| Formula | Symmetry | System | Functional | Result |
|---|---|---|---|---|
| Cr₃GeC | Cmcm | (130) slab | RPBE | adsorption energy of H by RPBE -0.58 eV |
| RbNi₂Al₉ | P6/mmm | (101̄0) slab, NSP calculation | r²SCAN | surface energy 0.97 J/m2 |
| Pd₈Ge | I4/mmm | (301) slab | RPBE | work function 4.87 eV |
| Hf₂MnCo₅B₂ | P4/mbm | - | r²SCAN | shear modulus 134 GPa; Young's modulus 333 GPa |